Compound & Symmetry & Case & Functional & Result \\
\hline
RbLiTeBr₄Cl₂ & C2 & cell parameters taken from CsLiTeBr₄Cl₂ & MGGAC & conduction-band effective mass 2.12 m_0 \\
CsNaTlBi & R3m & - & MACE-MPA-0 (machine-learned potential) & mean atomic volume 43.0 A^3/atom \\